Calculated properties

Calculations on tetragonal potassium hexabromostannate (P4/mnc) with HSE06@PBE yield a theoretical minimum direct energy gap of 2.575 eV.
When unstrained BeS (cubic, F-43m) is measured, the density is 2.36 g/cm³ (298 K). Calculations on B3 beryllium sulfide (uniaxial strain ∥ [001]: +0.75%) with DFT-r2SCAN yield a crystallographic density D_x of 2.350 g/cm^3, a mean nearest-neighbor separation of 2.112 Å, a shortest center-to-vertex distance in the Be coordination polyhedron of 2.112 Å, a longest Be–neighbour distance in the first coordination sphere of 2.112 Å and a mean transverse normal strain of -0.207 %.